[r2SCAN+rVV10] Bi2Te2Se/phosphorene van der Waals heterostructure: binding energy per unit area = 16.9 meV/Å², d_interlayer = 3.53 Å, interfacial dipole step ΔV = -0.0541 eV
[r2SCAN+rVV10] PtSe2/PtTe2 van der Waals heterostructure: binding energy per unit area = 15.4 meV/Å², d_interlayer = 3.52 Å, interfacial dipole step ΔV = 0.187 eV
[r2SCAN+rVV10] HfS2/phosphorene van der Waals heterostructure: binding energy per unit area = 16.4 meV/Å², d_interlayer = 3.40 Å, interfacial dipole step ΔV = 0.0823 eV
[r2SCAN+rVV10] WS2/PtTeS van der Waals heterostructure: binding energy per unit area = 16.3 meV/Å², d_interlayer = 3.36 Å, interfacial dipole step ΔV = -0.118 eV